Simulation summary

Q: What does WC give for V_Ga⁰ (site 1 of 3) in ordered Ga₀.₃₇₅Al₀.₆₂₅P (R3m) (48-site supercell, all Δμ = 0 relative to the elemental phases) (remark: doubtful: it includes the strain energy of another functional's geometry)?
A: The formation enthalpy is 4.4 eV.

Q: What does DFT-r2SCAN give for Al3GaSb3As (R3m)?
A: The average volume per atom is 28 Å3/atom.